Calculated properties

Crystal, Case, Functional, Remark, Result
AlSb (F-43m) with Zn on 6.25% of the Al sites (1.1×10²¹ cm⁻³), "periodic array of neutral dopants, at the undoped r2SCAN+rVV10 lattice", DFT (r2SCAN), not checked against measurements, mean linear strain ε_lin if the fixed-cell constraint were released -0.125 %; doping-induced linear strain coefficient β (ε = βN) -1.17 Å^3; theoretical strain-only band gap change ΔE_g on doping -0.005 eV
"Br-substituted cubic ZnS (F-43m) ([Br] = 8.0×10²⁰ cm⁻³, 3.12% of S sites)", "periodic array of neutral dopants, at the undoped r2SCAN lattice", DFT (r2SCAN), "not checked against measurements; rough, as the carriers share unlike valleys", mean linear strain ε_lin if the fixed-cell constraint were released 0.532 %; doping-induced linear strain coefficient β (ε = βN) 6.66 Å^3; theoretical strain-only band gap change ΔE_g on doping -0.074 eV
2H-MoS2 (P63/mmc) with a substitutional Hf_Mo density of 7.7×10²⁰ cm⁻³ (4.17% of the Mo sublattice), "bulk layered crystal, periodic array of neutral dopants, at the undoped r2SCAN+rVV10 lattice", r2SCAN+rVV10, not checked against measurements, mean linear strain ε_lin if the fixed-cell constraint were released 0.090 %; (c − c₀)/c₀ expected on cell optimisation -1.015 %; in-plane lattice strain (⊥ c) on relaxing the cell 0.642 %; doping-induced linear strain coefficient β (ε = βN) 1.17 Å^3; theoretical strain-only band gap change ΔE_g on doping -0.066 eV